[HSE06 hybrid DFT] Cd2SnGeP4 in I-4, +3.6% biaxial strain in the (100) plane: theoretical band-gap energy = 1.0 eV